DFT results

Task: estimate the EAM (force field) result for AgCu7 [P-6m2] (-1.5% (10-10) biaxial strain).
Answer: strain energy 3.355 meV per atom and average in-plane stress (tensile positive) -2.890 GPa

Q: What does PET-OMat-S (machine-learned potential) give for AcLi2NaP2 [P-3m1] (under uniaxial strain of +0.8% in the [0001] direction)?
A: The strain energy is 0.315 meV per atom and the stress along the uniaxial loading direction (positive for tension) is 0.583 GPa.